Computed values

crystal & symmetry & case & method & remark & substitutional energy [eV] \\
\hline
Pb2SnSe3 & P2/m & I substituting for Se (site 3 of 4), 1 in 12 & DFT-r2SCAN & doubtful & 0.7 \\
rhombohedral Cu1 N1 O3 & R$\bar{3}$c, no. 167 & Ag substitutional on Cu, site fraction 1/8 & DFT (LDA) & doubtful: it includes the strain energy of another functional's geometry & 0.6 \\
monoclinic Fe1 Sc6 Zn5 & C2/m, no. 12 & Y substitutional on Sc (next to 1 Fe, 6 Sc and 7 Zn), site fraction 1/12 & DFT-HSE06 & - & 0.3 \\
TaMo3 & P4/mmm & W substituting for Mo (site 1 of 4), 1 in 24 & PET-OMat-S (machine-learned potential) & - & 0.2 \\
monoclinic Ag1 Cu7 & P2/m, no. 10 & Li substitutional on Cu (site 5 of 5), site fraction 1/28 & PET-OMat-S (machine-learned potential) & - & -0.4 \\
phenacite-type Ge$_{3}$N$_{4}$ & - & Te substitutional on Ge, site fraction 1/12 & DFT-r2SCAN & - & 5.2 \\
trigonal Hf2 In1 Pd3 & P$\bar{3}$m1, no. 164 & Mg substitutional on In, site fraction 1/6 & r2SCAN+SOC & doubtful: it includes the strain energy of another functional's geometry & 0.1 \\
tetragonal Cu2 Rb2 S4 Ti1 & P4$_{2}$/mcm, no. 132 & Zn substitutional on Cu, site fraction 1/8 & r2SCAN+rVV10 & - & 0.8 \\